Computed values

Compound	Space group	Case	Functional	Remark	Result
NaAgHgGeSSe3	P1	-1% biaxial strain in the (010) plane	DSH+SOC	-	calculated E_g 1.55 eV
HfSnGe2	P3m1, #156	-	r²SCAN	doubtful: the gap is so narrow that the bands may be crossed or inverted	calculated minimum vertical band gap 0.598 eV
InPdSb	P3m1, #156	-	SevenNet-l3i5 (machine-learned potential)	doubtful: it relaxed to a cell whose proportions differ from the given one's by over 8%	elastic stiffness coefficient c44 16.84 GPa; Poisson's ratio (Hill) 0.464; longitudinal sound speed in the polycrystalline material 3.245 km s⁻¹; transverse elastic wave velocity in the polycrystal 0.845 km s⁻¹; Debye characteristic temperature from elastic data 100.2 K
Ag2CdSc	P4mm, #99	-	HSE	-	heat of formation -0.18 eV/atom
Sr4SeS2Te	Pmmm, #47	-	GGA-PBEsol	-	static dielectric constant 14.2
MoW2Nb3	P2/m, #10	-	HISS	-	N(E) within ~0.2 eV of E_F 0.622 states/eV per atom
K2Sn2Se5S	P1	-	r²SCAN	-	static dielectric constant 11.3
Ca2SrSiCl2	Immm, #71	-	DFT-LDA	-	heat of formation -1.55 eV/atom
LuSr2PO6	Fm-3m, #225	initial symmetry R-3	DD-RSH-CAM	-	calculated E_g 8.33 eV
ZnPtRhMn	F-43m, #216	-	GGA-PBEsol	-	net spin moment 1.04 Bohr magnetons per atom
Cu4AuSb	F-43m, #216	-	HSE	-	N(E) within ~0.2 eV of E_F 0.158 states/eV per atom
GaCuMn	P6_3/mmc, #194	-	vdW-DF	-	N(E) within ~0.2 eV of E_F 0.568 states/eV per atom; near-E_F spin polarization -34.13 %; largest local magnetic moment (spin contribution) 2.994 μ_B